{"compound": "amorphous InGaZnO4", "system": "In atom (neighbours O at 2.13, 2.13, 2.21, 2.21 and 2.26 Å; nearest metal Zn at 3.11 Å; 4.39 Å from the defect) at an O vacancy holding two H (charge +1; as H2; the missing O was bonded to 2 In and 1 Ga; nearest metals In at 2.1 Å, Ga at 2.3 Å, In at 3.0 Å, Ga at 3.7 Å and Ga at 3.8 Å)", "method": "r²SCAN", "remark": "not checked against measurements; a learned potential made the glass; it may ionize in a larger cell; this method's Ga and In couplings were 30 to 70% too small in two measured radicals; the isotropic part lacks core polarization; this form is never the stable one in HSE06", "A_iso(¹¹⁵In) [MHz]": 135, "smallest-magnitude principal value of the ¹¹⁵In hyperfine tensor [MHz]": 135, "principal hyperfine parameter Aii of ¹¹⁵In (second largest in magnitude) [MHz]": 135, "¹¹⁵In hyperfine coupling tensor principal component (largest in magnitude) [MHz]": 136}